Calculated properties

With r²SCAN+D3(BJ), we obtain for C11H8BrN3O (space group P-1) (at 3 GPa) a directionally averaged hole effective mass (harmonic mean) of 1.784 m₀.